PBEsol gives the Ta-V compound TaV7 [I4/mmm, No. 139] (at 8 GPa) a density of states within about 0.2 eV of the Fermi level of 1.621 states/eV per atom.
WC predicts that tetragonal dichromium boride has a density of states within about 0.2 eV of the Fermi level of 0.877 states/eV per atom.
HSE06 predicts that tantalum vanadium germanide (TaVGe) [Imma, No. 74] (uniaxial strain ε = -0.8% along [100]) has a density of states within about 0.2 eV of the Fermi level of 0.391 states/eV per atom, an energy relative to the unstrained cell of 0.974 meV/atom and a uniaxial stress, positive in tension of -2.497 GPa.
HSE03 gives Sr2Ni6Sn [C2/m] a density of states within about 0.2 eV of the Fermi level of 0.349 states/eV per atom.
PBEsol gives potassium hexaboride [Pm-3m, No. 221] a density of states within about 0.2 eV of the Fermi level of 0.255 states/eV per atom, a shear modulus (Hill average) of 102.1 GPa, a Young's modulus (Hill average) of 245.5 GPa, an elastic constant C11 of 335.1 GPa, an elastic constant C12 of 38.72 GPa and an elastic constant C44 of 79.25 GPa.
PBEsol predicts that titanium gallium nitride (Ti5Ga2N3) [R-3m, No. 166] (at 2 GPa) has a density of states within about 0.2 eV of the Fermi level of 0.507 states/eV per atom.
r²SCAN gives Cu2NdGeP [I4mm, No. 107] a density of states within about 0.2 eV of the Fermi level of 0.951 states/eV per atom, a spin polarisation near the Fermi level of 82.31 % and a largest spin moment on one atom of 2.984 μB.
PBEsol gives the Pd-Cu compound Pd5Cu [P-62m, No. 189] a density of states within about 0.2 eV of the Fermi level of 1.856 states/eV per atom, a shear modulus (Hill average) of 48.34 GPa, a Young's modulus (Hill average) of 134.0 GPa, an elastic constant C11 of 269.5 GPa, an elastic constant C12 of 182.5 GPa and an elastic constant C13 of 139.6 GPa.
HSE06 predicts that copper lead sulfide (CuPbS3) [P2_1/m, No. 11] (remark: doubtful: the cell's symmetry or starting geometry may have kept it from a lower structure) has a density of states within about 0.2 eV of the Fermi level of 0.229 states/eV per atom.
PBEsol predicts that lead zinc telluride (PbZnTe2) [R-3m, No. 166] (at 1.5 GPa) has a density of states within about 0.2 eV of the Fermi level of 0.232 states/eV per atom and a mean Fermi velocity of 6.334 10⁵ m/s.
r²SCAN predicts that the Zr-Ta-Nb compound ZrTa6Nb2 [P-3m1, No. 164] has a density of states within about 0.2 eV of the Fermi level of 1.352 states/eV per atom.
PBEsol predicts that the La-Pt-In-Ga compound LaPtIn4Ga2 [P4/mmm, No. 123] (-1.5% (001) biaxial strain) has a density of states within about 0.2 eV of the Fermi level of 0.269 states/eV per atom, an energy relative to the unstrained cell of 3.966 meV/atom and a mean in-plane stress, positive in tension of -1.813 GPa.
r²SCAN gives iridium tin boride (Ir2SnB2) [I4/mmm, No. 139] a density of states within about 0.2 eV of the Fermi level of 0.288 states/eV per atom.
r²SCAN+SOC gives Ni3Sb2 [Ibam] (+2% biaxial strain in the (001) plane, other dimensions held) a density of states within about 0.2 eV of the Fermi level of 0.455 states/eV per atom.
TPSS gives magnesium manganese arsenide (Mg6MnAs2) [P-62m, No. 189] (uniaxial strain ε = +0.75% along [0001]) a density of states within about 0.2 eV of the Fermi level of 0.547 states/eV per atom, a spin polarisation near the Fermi level of -56.52 % and a largest spin moment on one atom of 3.581 μB.
rMS-RPBEl gives La3B2C2N2 [C2/m] (-1% biaxial strain in the (100) plane) a density of states within about 0.2 eV of the Fermi level of 0.217 states/eV per atom.